First-principles data

Compound	Space group	System	Theory	Remark	Result
pristine (100)-oriented Si0.5Ge0.5 surface with p(2×2)-ordered asymmetric dimers	-	one impact of a neutral 35 eV Ar atom, 0° incidence, targeted 0.1 Å from the center of the widest gap between the uppermost atoms, passing 0.51 Å from Ge at −2.9 Å and 1.52 Å from Ge at −4.3 Å relative to the top, 0 K slab	r2SCAN	not checked against measurements; not converged with the k-mesh; one trajectory, not a mean	lasting energy change (of the relaxed slab and whatever left it, at rest, over the untouched slab and the free projectile) 4.49 eV
Mo(110), with half a layer of O in threefold hollows (2×1)	-	O atom (in ClMoO2; bonded to Mo, and to 2 Mo of the surface) of the adsorbed product of the step MoO2Cl2 → MoO2Cl* + Cl*, coverage 0.89 per nm²	r2SCAN ΔSCF on r2SCAN+rVV10 geometries	not checked against measurements; the product may have lower forms	core-level O 1s binding-energy shift (relative to O bonded to Mo in gaseous MoO2Cl2, after adding the adsorbate-free surface's work function) -2.86 eV; initial-state part of the O 1s shift (relative to O bonded to Mo in gaseous MoO2Cl2, after adding the adsorbate-free surface's work function) 0.16 eV; final-state (screening) part of the O 1s shift (relative to O bonded to Mo in gaseous MoO2Cl2, after adding the adsorbate-free surface's work function) -3.02 eV
gas-phase ligand-exchange reaction NbHF4 + SiH4 → NbH2F3 + SiH3F	-	-	PBE0-D3(BJ)//ωB97X-D3(BJ)	not checked against measurements	activation enthalpy at 298 K (from separated reactants, singlet path) 70.0 kJ/mol
α-cristobalite SiO2(101) with 4.9 Q³ silanols/nm²	-	C atom (in C4H13N2O3Si; bonded to 3 H and N; one of 3 alike) of the adsorbed product of the step O-SiH(NMe2)2* + O3 → O-SiH(NMe2)(NMeCH2-OOOH)* (earlier: SiH(NMe2)3 binds at O-H and loses NMe2 as HNMe2), adsorbed at a surface density of 0.61 × 10¹⁴ per cm²	r2SCAN ΔSCF on r2SCAN+rVV10 geometries	not checked against measurements; the product may have lower forms	core-level C 1s binding-energy shift (relative to C bonded to 3 H and N in gaseous SiH(NMe2)3) 0.26 eV; initial-state part of the C 1s shift (relative to C bonded to 3 H and N in gaseous SiH(NMe2)3) 0.87 eV; final-state (screening) part of the C 1s shift (relative to C bonded to 3 H and N in gaseous SiH(NMe2)3) -0.61 eV
an extra Ag atom in phosphosilicate glass with one P to eight Si	-	charge 0, mean over cells' lowest sites	r2SCAN	not checked against measurements; the glass is a bond-switching model	solution energy (against bulk Ag) 2.62 eV; solution energy (against a free Ag atom) -0.25 eV
Al3Sc	Pm-3m	free-standing 0.94 nm thick (111) film, 4-atomic-layer film with current flowing along [10-1] at 300 K	RPBE on rescaled r2SCAN geometries	not checked against measurements	ballistic conductance per width (Fermi level shifted by -0.1 eV) 4.91 G₀/nm; ballistic conductance per width (Fermi level shifted by +0.2 eV) 5.40 G₀/nm
rutile (TiO2)	-	Ti-site vanadium, charge -1, spin 1, about D2h symmetry, nucleus: Ti with 6 O at 1.89 to 2.00 Å, 2.92 Å from the atom with the most spin, mean of 2 alike	PBEsol on HSE06 geometries	-	net spin on the atom (in its Voronoi cell) 0.045 electrons
a-Al2O3 between two TiN(001) contacts (5.2 extra O/nm²)	-	Ti atom (bonded to 5 N at 2.05 to 2.16 Å; 2.2 Å from the defect's centre; 4.3 Å into the electrode from the electrode's other outer plane) at an N vacancy (4.3 Å into the electrode from the electrode's outer plane) in a stack	PBEsol ΔSCF on r2SCAN geometries	atoms' shifts narrowly missed their lab check; one small model of the interface; the stack has a lower, rebuilt form	core-level Ti 2p binding-energy shift (relative to the same atom without the defect) -0.31 eV; initial-state part of the Ti 2p shift (relative to the same atom without the defect) -0.33 eV; final-state (screening) part of the Ti 2p shift (relative to the same atom without the defect) 0.02 eV
ordered Ga0.25Al0.75P	P-43m	Ca(Ga), alloy with ordered site occupancies	HSE06	not converged with the cell's size; not checked against measurements	transition level above valence band (0/-1) 0.37 eV; transition level below conduction band (0/-1) 1.93 eV
detachment of acac from SiH3 in SiH3OC(CH3)(CHC(CH3)(O))* on Ru(10-11), with both fragments remaining adsorbed	-	acac: acetylacetonate	optB88-vdW//rev-vdW-DF2	the same calculation in rev-vdW-DF2 missed its lab check; the path may rise further; it probably has a faster way to split; only an estimate, as no saddle converged; the top lies below the separated reactants or products	energy of the transition state relative to the gas-phase reactant -1.22 eV
a 2-atom Al cluster on monolayer 1T-HfS2	-	unreacted with the surface	PBEsol	the same calculation in r2SCAN+rVV10 missed its lab check	energy of the heaped or upright form less the flat-lying form 0.81 eV
amorphous indium gallium zinc oxide with an atomic ratio of In:Ga:Zn = 2:1:1	-	In atom (neighbours O at 2.11, 2.17, 2.17, 2.18 and 2.21 Å; nearest metal Ga at 3.11 Å; 2.64 Å from the defect) at an O vacancy with one H 3.4 Å away (charge 0; as H on metal; the missing O was bonded to 3 In and 1 Zn; the metals nearest to the vacant site are Ga at 1.7 Å, In at 1.8 Å, In at 2.3 Å, Zn at 2.9 Å and In at 3.6 Å)	r2SCAN	not checked against measurements; a learned potential made the glass; this method's Ga and In couplings were 30 to 70% too small in two measured radicals; the isotropic part lacks core polarization; this form is never the stable one in HSE06	isotropic ¹¹⁵In hyperfine coupling 135 MHz; principal ¹¹⁵In hyperfine value (smallest in size) 131 MHz; principal ¹¹⁵In hyperfine value (middle in size) 131 MHz; principal ¹¹⁵In hyperfine value (largest in size) 143 MHz
NbSi2	P6222	free-standing 1.32 nm thick (0001) film, number of atomic layers N = 6	PBEsol on rescaled r2SCAN geometries	-	density of states at the Fermi level 0.663 states/(eV atom)
HfZrO4	Pc	W on Hf's site, polar orthorhombic phase, Hf and Zr in alternate (001) planes, charge -2, spin 1, about C1 symmetry, nucleus: Zr with 7 O at 2.04 to 2.27 Å, 3.42 Å from the atom with the most spin	DD-PBE0 on HSE06 geometries	this charge is never the stable one	net spin on the atom (in its Voronoi cell) 0.009 electrons
(110) face of rutile GeO2 without adsorbates	-	reaction Ge* + Hhfac(g) → Ge(hfac)* + H* (on O) at a top Ge atom (originally bonded to 5 O), A = 1.43 nm² per surface cell	RPBE//r2SCAN+rVV10	not checked against measurements; sensitive to the slab's thickness	reaction energy of the ligand's uptake -0.11 eV
surface-hydroxylated α-Al2O3(0001) with bridge-bonded OH at an areal density of 15.3 nm⁻²	-	band of the C-C stretch of CH bonded to two C and Ru (mixed with the bend of CH bonded to two C and Ru; C-C stretch of CH2 bonded to two C; the higher in wavenumber of 2 such; one mode per cell) at the reacting site after the step O-H* + Ru(EtCp)2 → O-Ru(EtCp)* + EtCpH, A_cell = 1.4 nm²	r2SCAN+rVV10	the product may have lower forms	mean length of the stretching bonds 1.439 Å; Cartesian force constant between the bond's two atoms (along the bond) 26.4 eV/Å²; share of the named motion in the band 37 %
monoclinic HfO2	P21/c	Zr on Hf's site next to interstitial Cu, charge +2, spin 1/2, about C1 symmetry, nucleus: Cu with 4 O at 1.90 to 1.91 Å and 2 Hf at 2.55 Å, part of the defect and with the most spin	DD-PBE0 on HSE06 geometries	not checked against measurements	quadrupole coupling eQVzz/h of ⁶³Cu 15.2 MHz
Ta36Si54C10 (amorphous)	-	structure obtained by quenching the liquid	PBEsol	some light atoms bonded to each other; a learned potential made the glass	density 9.17 g/cm³
NbC	Fm-3m	Zn migration by the vacancy mechanism, on Nb's site, paired with a vacancy of Nb, rich limits set by the pure elements or spontaneous vacancies, ignoring other compounds	optB86b-vdW on r2SCAN geometries	the same calculation in r2SCAN missed its lab check; diffusion in real samples may be far faster	activation energy of diffusion with equilibrium vacancies (Nb-rich) 7.93 eV; activation energy of diffusion with equilibrium vacancies (C-rich) 7.80 eV
reaction Ir(hfac)(CO)2(g) + Zn(C2H5)2(g) → Ir(s) + Zn(C2H5)(hfac)(g) + C2H4(g) + 2 CO(g) + 1/2 H2(g)	-	hfac: hexafluoroacetylacetonate	CCSD(T) with measured sublimation enthalpies	-	reaction enthalpy at 298 K 0.58 eV
Ta2AlC	P63/mmc	Si diffusion by exchange with a vacancy, occupying the Al lattice site, associated with a missing Al atom	PBEsol on r2SCAN geometries	the same calculation in r2SCAN missed its lab check; diffusion in real samples may be far faster	activation energy of diffusion with equilibrium vacancies (against bulk Al) 3.57 eV
B3 AlAs	-	(O(As)–C(As)) defect complex, charge 0, atom: O with 3 Al at 1.92 to 1.93 Å, part of the defect	HSE06 ΔSCF on r2SCAN geometries	such values missed their lab check; one k-point can split like atoms by about 0.3 eV	core-level O 1s binding-energy shift (relative to O on As's site at charge +1) -0.28 eV
H-terminated Ge(001)-(2×1)	-	reaction GeCl2(g) + H* → GeHCl2* (insertion in a surface bond) at a surface Ge atom, lateral cell area of 2.56 nm²	HSE06-D3(BJ)//r2SCAN+rVV10	not checked against measurements	adsorption energy before reaction (negative if bound) -0.87 eV; reaction energy (from the separated reactants to the product) -1.30 eV
β-Ga2O3	-	(Zr(Ga)–Fe(Ga)) defect complex, charge +1, spin 5/2, on the Ga site with 6 O at a mean 2.00 Å and the Ga site with 6 O at a mean 2.00 Å, about C1 symmetry, nucleus: Fe with 6 O at 1.92 to 2.18 Å, part of the defect and with the most spin	HSE06	-	net spin on the atom (in its Voronoi cell) 4.304 electrons; net s spin on the atom (in its PAW sphere) 0.012 electrons; net p spin on the atom (in its PAW sphere) 0.021 electrons; net d spin on the atom (in its PAW sphere) 4.233 electrons